According to r2SCAN meta-GGA, intermetallic HfTiMnRh (F-43m) has a D(EF) of 0.24 per eV per atom.
According to r2SCAN meta-GGA, intermetallic Ti2Ni2In (P4/mbm) has a D(EF) of 0.53 per eV per atom.
At the r2SCAN meta-GGA level, the iron iridium silicide Fe3IrSi4 (R3) shows a D(EF) of 0.46 per eV per atom.
According to r2SCAN meta-GGA, the samarium rhodium boride SmRh4B4 (P42/nmc) has a D(EF) of 0.50 per eV per atom.
According to r2SCAN meta-GGA, the magnesium manganese iridium boride Mg2MnIr5B2 (P4/mbm) has a D(EF) of 0.28 per eV per atom.
According to r2SCAN+rVV10, the sodium silver chloride NaAgCl5 (C2/c) has a D(EF) of 0.097 per eV per atom.
According to r2SCAN meta-GGA, intermetallic Ba2MnPt3Sn4 (P-4m2) has a D(EF) of 0.45 per eV per atom.
At the r2SCAN meta-GGA level, Sc3Zn7Ga4 (C2/m) shows a D(EF) of 0.30 per eV per atom.
According to r2SCAN meta-GGA, intermetallic Y2RhPt3Al4 (P-4m2) has a D(EF) of 0.64 per eV per atom.
According to r2SCAN meta-GGA, intermetallic LaAu11Ga (C2/m) has a D(EF) of 0.29 per eV per atom.
According to r2SCAN meta-GGA, the hafnium cobalt silicide Hf4CoSi (I422) has a D(EF) of 0.65 per eV per atom.
According to r2SCAN meta-GGA, intermetallic YZrPd2 (P4/mmm) has a D(EF) of 0.91 per eV per atom.
According to r2SCAN meta-GGA, intermetallic Y6Co2Zn (Immm) has a D(EF) of 0.78 per eV per atom.
At the r2SCAN meta-GGA level, intermetallic LaPd5Au2 (I4/mmm) shows a D(EF) of 0.26 per eV per atom.
According to r2SCAN meta-GGA, intermetallic Y4InSn3 (Pmm2) has a D(EF) of 0.58 per eV per atom.
According to r2SCAN meta-GGA, Sr2Mn2P2N (C2/m) has a D(EF) of 0.21 per eV per atom.
According to r2SCAN meta-GGA, the lanthanum cobalt silicide LaCoSi2 (Cmcm) has a D(EF) of 0.48 per eV per atom.
At the r2SCAN meta-GGA level, intermetallic V6Cr3Mn (P21/m) shows a D(EF) of 0.74 per eV per atom.
At the r2SCAN meta-GGA level, intermetallic Mn3Fe (Cmmm) shows a D(EF) of 0.63 per eV per atom.
According to r2SCAN meta-GGA, Sc2MgAu4Sn (R-3m) has a D(EF) of 0.48 per eV per atom.
According to r2SCAN meta-GGA, the barium lanthanum copper oxide Ba2LaCu4O8 (Cmmm) has a D(EF) of 0.14 per eV per atom.
At the r2SCAN meta-GGA level, the niobium carbide NbC (P63/mmc) shows a D(EF) of 0.37 per eV per atom.
According to r2SCAN meta-GGA, intermetallic Ca5Al4 (C2/m) has a D(EF) of 0.61 per eV per atom.
At the r2SCAN+rVV10 level, the thallium silver platinum bromide TlAg2PtBr8 (P-1) shows a D(EF) of 0.24 per eV per atom.
According to r2SCAN meta-GGA, intermetallic CaPd3Cu2 (P6/mmm) has a D(EF) of 0.37 per eV per atom.
According to r2SCAN meta-GGA, MnPd4Ag3 (I4/mmm) has a D(EF) of 0.32 per eV per atom.
At the r2SCAN meta-GGA level, intermetallic Sc3Fe7Al2 (R-3m) shows a D(EF) of 0.57 per eV per atom.
At the r2SCAN meta-GGA level, intermetallic Y3Ga4Al7 (C2/m) shows a D(EF) of 0.28 per eV per atom.
At the r2SCAN meta-GGA level, intermetallic SrAg3Au (Cmcm) shows a D(EF) of 0.40 per eV per atom.
At the r2SCAN meta-GGA level, intermetallic NbVNi6 (Pmm2) shows a D(EF) of 0.76 per eV per atom.
At the r2SCAN meta-GGA level, intermetallic YScMg4 (F-43m) shows a D(EF) of 1.00 per eV per atom.
According to r2SCAN meta-GGA, Ti12Zn3Sn (Pmmm) has a D(EF) of 0.61 per eV per atom.